At the r²SCAN level, tetragonal La2Co4InGe3 in P-4m2, no. 115 shows a worst-axis resistivity scaling figure of merit ρ_0 × λ of 28.5 ×10⁻¹⁶ Ω m² and a spin polarization of the current of 2 %.

According to r²SCAN, CaSc3Pd4 in P4/mmm has an unscreened plasma energy of the conduction electrons of 5.35 eV, a lowest of the three principal unscreened plasma energies of 4.51 eV, a lowest plasmon energy of 10.50 eV, a LSPR quality factor −ε′/ε″ (λ = 633 nm) of 0.93, a solar absorptance at zero transmittance of 36 % and a fraction of daylight transmitted by a 10-nm-thick film of 53 %.